orthorhombic CuSn$_4$(010) slab (Ccce), thickness t = 6.0 Å by PBE+D3(BJ) (remark: doubtful: it includes the strain energy of another functional's geometry) → γ$_{surf}$ 0.6 J m⁻²
monoclinic ordered Ge$_{0.5}$Si$_{0.5}$O$_2$(010) slab (P2$_1$/c), thickness t = 8.7 Å by MACE-MPA-0 (machine-learned potential) → γ$_{surf}$ 1.0 J m⁻²
HfZr3 (P63/mmc), (0001) surface, 10.2 Å film by PBE → γ$_{surf}$ 1.8 J m⁻²
trigonal TiMoN$_2$(10$\bar{1}$0) slab (P$\bar{3}$m1), thickness t = 9.8 Å by MACE-MPA-0 (machine-learned potential) → γ$_{surf}$ 1.4 J m⁻²
orthorhombic ordered NiGe$_{0.5}$Si$_{0.5}$(010) slab (Pmn2$_1$), thickness t = 16.0 Å by PBE → γ$_{surf}$ 1.6 J m⁻²
trigonal Sc$_2$GaAlN$_4$(11$\bar{2}$0) slab (P3m1), thickness t = 5.0 Å by PBEsol → γ$_{surf}$ 1.7 J m⁻²
CaF2-type PtAl$_2$(111) slab, thickness t = 10.2 Å by PBEsol → γ$_{surf}$ 1.3 J m⁻²
tetragonal Zr$_2$Si(101) slab (I4/mcm), thickness t = 6.2 Å by PET-OMat-S (machine-learned potential) → γ$_{surf}$ 1.8 J m⁻²
cubic AlN(110) slab (F$\bar{4}$3m), thickness t = 4.7 Å by PBE → γ$_{surf}$ 2.3 J m⁻²
hexagonal TiSe(10$\bar{1}$0) slab (P6$_3$/mmc), thickness t = 11.6 Å by SevenNet-0 (machine-learned potential) → γ$_{surf}$ 0.5 J m⁻²
monoclinic PtPdSi$_2$(001) slab (P2$_1$/m), thickness t = 12.1 Å by r2SCAN (remark: doubtful: it includes the strain energy of another functional's geometry) → γ$_{surf}$ 1.7 J m⁻²
PdSeS (Pca21), (010) surface, 17.1 Å film by PBEsol → γ$_{surf}$ 0.8 J m⁻²